Within a mean-field microkinetic model on optB88-vdW//rev-vdW-DF2 (worse than guessing on published processes), thermal ALD of ScSi on Sc/Si-terminated ScSi(010) (axes c < a < b) from Sc(Me-amd)3, then SiCl4, then H2 (doses: 10 Pa for 2 s then 100 Pa for 10 s then 100 Pa for 10 s, with 5 s purges, Me-amd: N,N'-dimethylacetamidinate) (remark: this model missed its lab check; the model has no silicide that is richer in Si; the model has no sink for the precursor's carbon, so any that stays limits growth; some by-products' volatility is assumed; saturation is unsure, as dense layers rebuild the surface; no growth of ScSi, with solid ScN favoured; that may be false, as this functional puts deposition too far uphill) is found to have a net growth per cycle of scandium at a deposition temperature of 100 °C of 0.00 atoms/nm², a net growth per cycle of scandium at a deposition temperature of 300 °C of 0.00 atoms/nm² and a net growth per cycle of scandium at a deposition temperature of 400 °C of 0.010 atoms/nm².